First-principles data

Within r2SCAN meta-GGA, an O atom (bonded to 1 Ga and 3 Zn; 3.16 Å from the defect) at an O vacancy holding one H (charge +1; as H on metal; the missing O was bonded to 1 Ga and 3 Zn; nearest metals Zn at 1.8 Å, Zn at 1.9 Å, Zn at 2.3 Å, Ga at 2.8 Å and Zn at 3.3 Å) in amorphous oxide with a metal composition of In:Ga:Zn = 1:3:6 (remark: not checked against measurements; a learned potential made the glass; without the cell's charged background, about 0.2 eV higher per unit of positive charge; with the core hole its sign may differ) is found to have an initial-state oxygen 1s core-electron binding energy minus its mean value in the film without defects of 0.47 eV and a change in the atom's initial-state O 1s binding energy on introducing the defect of -0.08 eV.
Within r2SCAN meta-GGA, an O atom (bonded to 4 In; 3.55 Å from the defect) at an O vacancy holding one H (charge -1; as H on metal; the missing O was bonded to 2 In and 1 Zn; nearest metals In at 1.6 Å, In at 1.8 Å, Zn at 2.2 Å, Zn at 2.6 Å and In at 3.4 Å) in low-density amorphous InGaZnO4 (5.24 g/cm³) (remark: not checked against measurements; a learned potential made the glass; metals trap two of the electrons, and in HSE06 such forms are almost never as stable as charge +1; without the cell's charged background, about 0.2 eV higher per unit of positive charge; with the core hole its sign may differ) is found to have an initial-state oxygen 1s core-electron binding energy minus its mean value in the film without defects of 0.32 eV and a change in the atom's initial-state O 1s binding energy on introducing the defect of 0.08 eV.
An O atom (neighbours Ga at 1.87 Å (which has 4 O), In at 2.04 Å (4 O), In at 2.20 Å (4 O); 2.53 Å from the defect) at an O vacancy (charge 0; the missing O was bonded to 3 In; nearest metals In at 1.8 Å, In at 2.0 Å, In at 2.0 Å, Ga at 3.2 Å and In at 3.6 Å) in a-In-Ga-O (cation ratio In:Ga = 1:1) was studied in r2SCAN meta-GGA (remark: not checked against measurements; a learned potential made the glass; with the core hole its sign may differ), where its initial-state oxygen 1s core-electron binding energy minus its mean value in the film without defects equals -0.15 eV and its change in the atom's initial-state O 1s binding energy on introducing the defect equals 0.31 eV.
An O atom (bonded to 4 In; 2.87 Å from the defect) at an O vacancy holding one H (charge +1; as H on metal; the missing O was bonded to 3 In; nearest metals In at 1.6 Å, In at 2.2 Å, In at 2.4 Å, In at 3.1 Å and In at 3.8 Å) in In2O3 with an amorphous structure was studied in r2SCAN meta-GGA (remark: not checked against measurements; a learned potential made the glass; includes a lasting rearrangement of the glass; without the cell's charged background, about 0.2 eV higher per unit of positive charge; with the core hole its sign may differ), where its initial-state oxygen 1s core-electron binding energy minus its mean value in the film without defects equals 0.45 eV and its change in the atom's initial-state O 1s binding energy on introducing the defect equals -0.12 eV.
An O atom (bonded to 3 In and 1 Zn; 2.46 Å from the defect) at an O vacancy (charge 0; the missing O was bonded to 3 In; nearest metals In at 1.4 Å, In at 2.1 Å, In at 2.2 Å, In at 3.2 Å and In at 3.6 Å) in amorphous In-Ga-Zn oxide (In:Ga:Zn = 10:1:1) was studied in r2SCAN meta-GGA (remark: not checked against measurements; a learned potential made the glass; with the core hole its sign may differ), where its initial-state oxygen 1s core-electron binding energy minus its mean value in the film without defects equals 0.38 eV and its change in the atom's initial-state O 1s binding energy on introducing the defect equals 0.32 eV.
Within r2SCAN meta-GGA, an O atom (bonded to 1 In and 3 Zn; 2.93 Å from the defect) at an O vacancy holding one H (charge +1; as H on metal; the missing O was bonded to 3 In and 1 Zn; nearest metals Zn at 2.0 Å, In at 2.1 Å, In at 2.2 Å, In at 2.7 Å and Zn at 2.8 Å) in a-In-Zn-O (cation ratio In:Zn = 1:3) (remark: not checked against measurements; a learned potential made the glass; without the cell's charged background, about 0.2 eV higher per unit of positive charge; with the core hole its sign may differ) is found to have an initial-state oxygen 1s core-electron binding energy minus its mean value in the film without defects of -0.18 eV and a change in the atom's initial-state O 1s binding energy on introducing the defect of 0.17 eV.
An O atom (bonded to 2 In and 2 Zn; 3.89 Å from the defect) at interstitial H (charge +1; as a hydroxyl; nearest metals Zn at 2.6 Å, In at 2.8 Å, Zn at 2.8 Å, In at 2.9 Å and Ga at 3.0 Å) in amorphous oxide with a metal composition of In:Ga:Zn = 5:1:3 was studied in r2SCAN meta-GGA (remark: not checked against measurements; a learned potential made the glass; includes a lasting rearrangement of the glass; without the cell's charged background, about 0.2 eV higher per unit of positive charge; with the core hole its sign may differ), where its initial-state oxygen 1s core-electron binding energy minus its mean value in the film without defects equals -0.64 eV and its change in the atom's initial-state O 1s binding energy on introducing the defect equals 0.07 eV.
An O atom (bonded to 2 Ga and 1 Zn; to 2 Ga and 2 Zn without the defect; 3.59 Å from the defect) at interstitial H (charge -1; as a hydroxyl; nearest metals Ga at 2.4 Å, Zn at 2.4 Å, Ga at 2.7 Å, Ga at 2.8 Å and Ga at 2.8 Å) in amorphous Ga-Zn oxide (Ga:Zn = 1:1) was studied in r2SCAN meta-GGA (remark: not checked against measurements; a learned potential made the glass; metals trap two of the electrons, and in HSE06 such forms are almost never as stable as charge +1; includes a lasting rearrangement of the glass; without the cell's charged background, about 0.2 eV higher per unit of positive charge; with the core hole its sign may differ), where its initial-state oxygen 1s core-electron binding energy minus its mean value in the film without defects equals 0.17 eV and its change in the atom's initial-state O 1s binding energy on introducing the defect equals -0.53 eV.
Within r2SCAN meta-GGA, an O atom (bonded to 1 Ga and 3 Zn; 3.80 Å from the defect) (the higher in shift of 2 such) at interstitial H (charge +1; as a hydroxyl; nearest metals Ga at 2.4 Å, Zn at 2.5 Å, Zn at 2.5 Å, Zn at 2.6 Å and Zn at 2.8 Å) in amorphous Ga-Zn oxide (Ga:Zn = 1:2) (remark: not checked against measurements; a learned potential made the glass; includes a lasting rearrangement of the glass; without the cell's charged background, about 0.2 eV higher per unit of positive charge; with the core hole its sign may differ) is found to have an initial-state oxygen 1s core-electron binding energy minus its mean value in the film without defects of 0.66 eV and a change in the atom's initial-state O 1s binding energy on introducing the defect of 0.18 eV.
An O atom (of a hydroxyl; neighbours Ga at 1.91 Å (which has 5 O), In at 2.32 Å (6 O); H at 0.973 Å; 0.97 Å from the defect) at interstitial H (charge +1; as a hydroxyl; nearest metals Ga at 2.4 Å, In at 2.7 Å, Ga at 2.8 Å, Ga at 3.0 Å and In at 3.2 Å) in a-In-Ga-O (cation ratio In:Ga = 2:1) was studied in r2SCAN meta-GGA (remark: not checked against measurements; a learned potential made the glass; without the cell's charged background, about 0.2 eV higher per unit of positive charge; with the core hole its sign may differ), where its initial-state oxygen 1s core-electron binding energy minus its mean value in the film without defects equals 0.40 eV and its change in the atom's initial-state O 1s binding energy on introducing the defect equals 0.69 eV.
An O atom (bonded to 3 In and 1 Zn; 3.41 Å from the defect) at interstitial H (charge +1; as a hydroxyl; nearest metals Zn at 2.3 Å, Zn at 2.5 Å, In at 2.6 Å, Zn at 2.9 Å and In at 2.9 Å) in a-In-Zn-O (cation ratio In:Zn = 1:1) was studied in r2SCAN meta-GGA (remark: not checked against measurements; a learned potential made the glass; without the cell's charged background, about 0.2 eV higher per unit of positive charge; with the core hole its sign may differ), where its initial-state oxygen 1s core-electron binding energy minus its mean value in the film without defects equals 0.28 eV and its change in the atom's initial-state O 1s binding energy on introducing the defect equals 0.00 eV.
Within r2SCAN meta-GGA, an O atom (bonded to 1 In and 4 Zn; 3.73 Å from the defect) at an O vacancy (charge 0; the missing O was bonded to 2 In and 1 Ga; nearest metals Ga at 1.6 Å, In at 1.9 Å, In at 2.6 Å, Zn at 2.7 Å and Zn at 2.9 Å) in amorphous In-Ga-Zn oxide (In:Ga:Zn = 2:1:1) (remark: not checked against measurements; a learned potential made the glass; with the core hole its sign may differ) is found to have an initial-state oxygen 1s core-electron binding energy minus its mean value in the film without defects of -0.21 eV and a change in the atom's initial-state O 1s binding energy on introducing the defect of -0.09 eV.
Within r2SCAN meta-GGA, an O atom (bonded to 4 In; 3.94 Å from the defect) at an O vacancy holding two H (charge 0; as two H on metals; the missing O was bonded to 2 In, 1 Ga and 1 Zn; nearest metals Zn at 1.9 Å, Ga at 2.1 Å, In at 2.5 Å, In at 3.1 Å and In at 3.6 Å) in amorphous oxide with a metal composition of In:Ga:Zn = 3:2:1 (remark: not checked against measurements; a learned potential made the glass; with the core hole its sign may differ) is found to have an initial-state oxygen 1s core-electron binding energy minus its mean value in the film without defects of -0.23 eV and a change in the atom's initial-state O 1s binding energy on introducing the defect of 0.08 eV.
Within r2SCAN meta-GGA, an O atom (bonded to 2 Ga and 1 Zn; 2.83 Å from the defect) at an O vacancy holding one H (charge +1; as H on metal; the missing O was bonded to 2 Ga and 1 Zn; nearest metals Ga at 1.9 Å, Ga at 2.0 Å, Ga at 3.2 Å, Ga at 3.3 Å and Zn at 3.5 Å) in a-Ga-Zn-O (cation ratio Ga:Zn = 5:1) (remark: not checked against measurements; a learned potential made the glass; without the cell's charged background, about 0.2 eV higher per unit of positive charge; with the core hole its sign may differ) is found to have an initial-state oxygen 1s core-electron binding energy minus its mean value in the film without defects of -0.31 eV and a change in the atom's initial-state O 1s binding energy on introducing the defect of 0.14 eV.
An O atom (bonded to 4 In; 3.00 Å from the defect) at interstitial H (charge +1; as a hydroxyl; nearest metals In at 2.5 Å, In at 2.7 Å, In at 2.7 Å, Ga at 2.8 Å and Ga at 2.9 Å) in amorphous In-Ga oxide (In:Ga = 3:1) was studied in r2SCAN meta-GGA (remark: not checked against measurements; a learned potential made the glass; includes a lasting rearrangement of the glass; without the cell's charged background, about 0.2 eV higher per unit of positive charge; with the core hole its sign may differ), where its initial-state oxygen 1s core-electron binding energy minus its mean value in the film without defects equals 0.03 eV and its change in the atom's initial-state O 1s binding energy on introducing the defect equals -0.21 eV.
An O atom (bonded to 1 In and 3 Zn; 2.90 Å from the defect) at an O vacancy (charge 0; the missing O was bonded to 2 In and 2 Zn; nearest metals Zn at 1.7 Å, In at 1.8 Å, In at 2.1 Å, Zn at 2.9 Å and Zn at 3.5 Å) in amorphous In-Zn oxide (In:Zn = 1:2) was studied in r2SCAN meta-GGA (remark: not checked against measurements; a learned potential made the glass; it may ionize in a larger cell; with the core hole its sign may differ), where its initial-state oxygen 1s core-electron binding energy minus its mean value in the film without defects equals 0.03 eV and its change in the atom's initial-state O 1s binding energy on introducing the defect equals -0.05 eV.
Within r2SCAN meta-GGA, an O atom (bonded to 2 Ga and 1 Zn; 3.87 Å from the defect) at interstitial H (charge +1; as a hydroxyl; nearest metals Zn at 2.2 Å, Zn at 2.4 Å, Ga at 2.4 Å, Zn at 2.5 Å and Zn at 2.5 Å) in amorphous oxide with a metal composition of In:Ga:Zn = 1:3:2 (remark: not checked against measurements; a learned potential made the glass; without the cell's charged background, about 0.2 eV higher per unit of positive charge; with the core hole its sign may differ) is found to have an initial-state oxygen 1s core-electron binding energy minus its mean value in the film without defects of 0.40 eV and a change in the atom's initial-state O 1s binding energy on introducing the defect of 0.50 eV.
An O atom (bonded to 2 In and 1 Zn; 3.10 Å from the defect) at interstitial H (charge +1; as a hydroxyl; nearest metals Ga at 2.4 Å, In at 2.5 Å, Ga at 2.7 Å, Ga at 2.8 Å and In at 3.2 Å) in amorphous oxide with a metal composition of In:Ga:Zn = 2:2:1 was studied in r2SCAN meta-GGA (remark: not checked against measurements; a learned potential made the glass; without the cell's charged background, about 0.2 eV higher per unit of positive charge; with the core hole its sign may differ), where its initial-state oxygen 1s core-electron binding energy minus its mean value in the film without defects equals -0.28 eV and its change in the atom's initial-state O 1s binding energy on introducing the defect equals 0.07 eV.
Within r2SCAN meta-GGA, an O atom (bonded to 3 In and 1 Zn; 2.92 Å from the defect) at an O vacancy holding one H (charge -1; as H on metal; the missing O was bonded to 1 In, 2 Ga and 1 Zn; nearest metals Ga at 1.8 Å, In at 2.0 Å, In at 2.2 Å, Zn at 2.5 Å and In at 3.2 Å) in amorphous In-Ga-Zn oxide (In:Ga:Zn = 1:2:1) (remark: not checked against measurements; a learned potential made the glass; the structure isn't a minimum in HSE06; metals trap two of the electrons, and in HSE06 such forms are almost never as stable as charge +1; without the cell's charged background, about 0.2 eV higher per unit of positive charge; with the core hole its sign may differ) is found to have an initial-state oxygen 1s core-electron binding energy minus its mean value in the film without defects of -0.72 eV and a change in the atom's initial-state O 1s binding energy on introducing the defect of -0.38 eV.
Within r2SCAN meta-GGA, an O atom (bonded to 3 In and 1 Zn; 3.17 Å from the defect) at an O vacancy holding one H (charge -1; as H on metal; the missing O was bonded to 3 In; nearest metals In at 1.5 Å, In at 2.2 Å, Ga at 2.5 Å, In at 2.7 Å and In at 3.5 Å) in amorphous In-Ga-Zn oxide (In:Ga:Zn = 3:1:2) (remark: not checked against measurements; a learned potential made the glass; it may ionize in a larger cell; metals trap two of the electrons, and in HSE06 such forms are almost never as stable as charge +1; includes a lasting rearrangement of the glass; without the cell's charged background, about 0.2 eV higher per unit of positive charge; with the core hole its sign may differ) is found to have an initial-state oxygen 1s core-electron binding energy minus its mean value in the film without defects of 0.00 eV and a change in the atom's initial-state O 1s binding energy on introducing the defect of 0.07 eV.
An O atom (bonded to 2 In and 2 Zn; to 2 In and 1 Zn without the defect; 3.91 Å from the defect) at interstitial H (charge +1; as a hydroxyl; nearest metals Zn at 2.4 Å, In at 2.7 Å, In at 2.7 Å, Zn at 2.8 Å and In at 2.9 Å) in amorphous In-Zn oxide (In:Zn = 2:1) was studied in r2SCAN meta-GGA (remark: not checked against measurements; a learned potential made the glass; includes a lasting rearrangement of the glass; without the cell's charged background, about 0.2 eV higher per unit of positive charge; with the core hole its sign may differ), where its initial-state oxygen 1s core-electron binding energy minus its mean value in the film without defects equals -0.17 eV and its change in the atom's initial-state O 1s binding energy on introducing the defect equals 0.28 eV.
An O atom (bonded to 3 Ga; 3.72 Å from the defect) at interstitial H (charge -1; as H on metal; nearest metals Ga at 1.5 Å, Ga at 2.9 Å, Ga at 2.9 Å, Ga at 3.0 Å and Ga at 3.0 Å) in Ga2O3 with an amorphous structure was studied in r2SCAN meta-GGA (remark: not checked against measurements; a learned potential made the glass; usually not the lowest form at this charge; includes a lasting rearrangement of the glass; without the cell's charged background, about 0.2 eV higher per unit of positive charge; with the core hole its sign may differ), where its initial-state oxygen 1s core-electron binding energy minus its mean value in the film without defects equals -0.10 eV and its change in the atom's initial-state O 1s binding energy on introducing the defect equals 0.08 eV.
Within r2SCAN meta-GGA, an O atom (bonded to 1 In and 2 Ga; 3.78 Å from the defect) at an O vacancy (charge +2; the missing O was bonded to 1 In and 2 Ga; nearest metals Ga at 1.8 Å, Ga at 2.2 Å, In at 2.7 Å, Ga at 3.5 Å and Ga at 3.5 Å) in amorphous In-Ga oxide (In:Ga = 1:2) (remark: not checked against measurements; a learned potential made the glass; includes a lasting rearrangement of the glass; without the cell's charged background, about 0.2 eV higher per unit of positive charge; with the core hole its sign may differ) is found to have an initial-state oxygen 1s core-electron binding energy minus its mean value in the film without defects of -0.73 eV and a change in the atom's initial-state O 1s binding energy on introducing the defect of 0.16 eV.
An O atom (bonded to 2 In and 1 Ga; 3.40 Å from the defect) at an O vacancy holding two H (charge +2; as one H on metal and a hydroxyl; the missing O was bonded to 2 In and 2 Zn; nearest metals Zn at 1.8 Å, In at 2.1 Å, In at 2.4 Å, Zn at 3.0 Å and Ga at 3.4 Å) in amorphous oxide with a metal composition of In:Ga:Zn = 1:1:2 was studied in r2SCAN meta-GGA (remark: not checked against measurements; a learned potential made the glass; without the cell's charged background, about 0.2 eV higher per unit of positive charge; with the core hole its sign may differ), where its initial-state oxygen 1s core-electron binding energy minus its mean value in the film without defects equals 0.45 eV and its change in the atom's initial-state O 1s binding energy on introducing the defect equals 0.27 eV.